DFT results

PBEsol predicts that the Cr_Cu defect in wurtzite-stannite MgCu2SiS4 (1 in 8) has a total spin magnetic moment of the cell of 5 Bohr magnetons and a maximum site-projected spin moment of 3.646 Bohr magnetons.

PBEsol gives the neutral Pt_Fe defect (site 2 of 2) in Fe2 Pt1 (Pnma, No. 62) (24-atom cell) a DOS near EF (about ±0.4 eV) of 1.016 states/eV per atom, a spin polarization P close to the Fermi level of -27.89 %, a total spin magnetic moment of the cell of 43.4 Bohr magnetons and a maximum site-projected spin moment of 2.789 Bohr magnetons.

GAM predicts that the (110) In1 Sb1 surface (P42/mnm, No. 136) (8.4 Å film) has an E_vac − EF of 4.53 eV. In the lab, In1 Sb1 (F-43m) shows a work function of 4.75 eV (single crystal, (110) face, n-type).

r2SCAN gives the neutral V_Zn defect (site 1 of 2) in Hg3 Mg1 Te6 Zn2 (P3m1, No. 156) (36-atom cell, from the pure elements) (remark: doubtful: it includes the strain energy of another functional's geometry) a formation energy of 2.50 eV.

r2SCAN predicts that the Hf_Ta defect in Ta1 Ti5 (P-62m, No. 189) (1 in 6) has a DOS near EF (about ±0.4 eV) of 1.294 states/eV per atom.

vdW-DF3-opt2 gives the neutral V_Ta defect in Pt1 S2 Se2 Ta1 (P3m1, No. 156) (24-atom cell, from the pure elements) (remark: doubtful: it includes the strain energy of another functional's geometry) a formation energy of 3.32 eV.

r2SCAN gives the (11-20) Ag6 O6 Te1 surface (R-3, No. 148) (10.3 Å film) a computed smallest direct gap of 0.713 eV.

HSE06 predicts that the neutral Sb_P defect in As2 B4 P1 Sb1 (R3m, No. 160) (32-atom cell) has a computed largest energy gap near the Fermi level of 1.213 eV and a computed energy gap between occupied and unoccupied states of 1.213 eV.

SevenNet-0 (machine-learned potential) gives Al1 Cr12 Ga1 Ge2 (Fm-3, No. 202) a mean atomic volume of 12.1 Å³ per atom.

r²SCAN+rVV10 predicts that the (010) C5 Mo1 Ta2 Zr2 surface (Imm2, No. 44) (6.8 Å film) has a surface energy of 1.83 J/m².

HSE06 gives the (100) Se4 Si1 Y5 surface (I4/m, No. 87) (13.6 Å film) (remark: doubtful) a DOS near EF (about ±0.2 eV) of 0.419 states/eV per atom.

PET-MAD-S 1.6 (machine-learned potential) gives Ge substituting for P in NiAs-type AlP (P63/mmc) (1 in 24) a ΔE_sub of 1.63 eV.

LDA predicts that the neutral S_i defect in S2 Se2 Sn1 Zr1 (Cm, No. 8) (24-atom cell) has a computed energy gap between occupied and unoccupied states of 0.000 eV.

HISS predicts that the (001) surface of KGaH2 (Cmcm) (4.5 Å film) has a computed band gap of 1.97 eV.

PBEsol+DMFT predicts that Ag1 Fe11 Ge4 (P-43m, No. 215) has a maximum PM-phase persistent d-shell moment of 2.441 Bohr magnetons and a largest instantaneous d-electron local moment of 2.669 Bohr magnetons.

r2SCAN gives Zn3GaO4 (I-42m) an a-axis lattice constant of 4.598 Å and a cell length c of 9.179 Å.

PBEsol predicts that the Cd_Zn defect in C2 Cr4 P1 Zn1 (P-6m2, No. 187) (1 in 4) has a DOS near EF (about ±0.4 eV) of 0.885 states/eV per atom, a spin polarization P close to the Fermi level of 0.30 %, a total spin magnetic moment of the cell of 0.155 Bohr magnetons and a maximum site-projected spin moment of 0.240 Bohr magnetons.

HSE06 predicts that the (010) surface of Cs2SiH2F4 (C2/m) (11.8 Å film) has a conduction band minimum below the vacuum level of 1.39 eV.

r2SCAN predicts that the (110) Al4 Rh1 Ru3 surface (P4/mmm, No. 123) (6.3 Å film) has an E_vac − EF of 4.76 eV.

r2SCAN predicts that the neutral B_i defect in Cr3 W1 (P4/mmm, No. 123) (32-atom cell) (remark: doubtful) has a greatest distance moved by any host atom of 0.392 Å.

rev-vdW-DF2 gives the neutral S_Se defect in Hf1 S4 Se2 Zr2 (P-3m1, No. 164) (36-atom cell) a computed largest energy gap near the Fermi level of 0.558 eV and a computed energy gap between occupied and unoccupied states of 0.558 eV.

r2SCAN gives the (010) Pd2 Si2 Zr1 surface (Cmc21, No. 36) (5.6 Å film) a DOS near EF (about ±0.2 eV) of 0.423 states/eV per atom.

r²SCAN+rVV10 predicts that the Co_Ge defect in L12 Ni3Ge (1 in 8) has a ΔE_sub of 1.61 eV.

r2SCAN gives a neutral Ta vacancy in Ba2Ta2O7 (C2/m) (33-atom cell) a total spin magnetic moment of the cell of 1 Bohr magnetons and a maximum site-projected spin moment of 0.347 Bohr magnetons.

PBEsol gives a neutral F vacancy in a sheet of CuF3 (32-atom cell) (remark: doubtful) a computed largest energy gap near the Fermi level of 0.280 eV.

SG4 gives the (11-20) Cd4 Mg1 Te5 surface (R3m, No. 160) (4.6 Å film) (remark: doubtful: it includes the strain energy of another functional's geometry) a surface energy of 0.22 J/m².

r2SCAN gives the (110) surface of Zr3Te (P4/mmm) (10.5 Å film) an E_vac − EF of 3.75 eV.

HSE06 gives the Y_La defect (site 2 of 3) in La2 O3 (R-3, No. 148) (1 in 12) a computed largest energy gap near the Fermi level of 4.949 eV and a computed energy gap between occupied and unoccupied states of 4.949 eV. As measured, undoped La2 O3 (P-3m1) has a band gap of 6.0 eV.

r2SCAN predicts that the Y_Sn defect in cubic perovskite BaSnO3 (1 in 8) has an a-axis lattice constant of 4.170 Å, an avg. dopant–NN distance (6 neighbors) of 2.190 Å and a ΔV_atom/V_atom of 2.842 %.

r2SCAN gives the (100) Cd2 Hg1 Mg2 Te5 surface (Imm2, No. 44) (9.2 Å film) a computed smallest direct gap of 2.056 eV.

r2SCAN predicts that the Sb_Si defect in Co1 Mn2 Si1 (Pmmm, No. 47) (1 in 8) (remark: doubtful) has an a-axis lattice constant of 2.910 Å, a cell parameter along the b axis of 3.953 Å, a cell length c of 4.031 Å, an avg. dopant–NN distance (8 neighbors) of 2.545 Å and a ΔV_atom/V_atom of 3.295 %.

r²SCAN+SOC predicts that the neutral V_Y defect (site 3 of 3) in Al4 La1 Y5 (P4/mmm, No. 123) (40-atom cell, from the pure elements) (remark: doubtful: it includes the strain energy of another functional's geometry) has a formation energy of 1.70 eV.